Si0.5Ge0.5(100)-(2×1), with one H on each dimer atom versus amorphous SiO2 with 4.1 OH per nm², initial uptake of SiH3Cl with no inhibitor, precursor at 10 Pa | transition-state theory on optB88-vdW//r2SCAN+rVV10 (no better than guessing on published processes) (remark: r2SCAN+rVV10 missed its lab check on sticking probabilities; first steps on ideal surfaces, not a film's selectivity; one patch of a glass that a learned potential made; the slab has a lower form; this approach missed its lab check on selectivity) | log10 of the H/SiGe-to-SiO2 uptake rate ratio at 400 °C -4.2 | log10 of the H/SiGe-to-SiO2 uptake rate ratio at 500 °C -3.5 | log10 of the H/SiGe-to-SiO2 uptake rate ratio at 600 °C -2.9